Computed values

Compound	Space group	Case	Functional	Result
Co9 Nb1 Ta1 Ti1	Amm2	-3% uniaxial strain along [001]	PET-OMat-S (machine-learned potential)	strain energy per atom 10.90 meV/atom; uniaxial stress σ (positive in tension) -10.05 GPa
Ge1 Si3	Fmm2	-	DFT (PBEsol)	E_f 0.11 eV atom⁻¹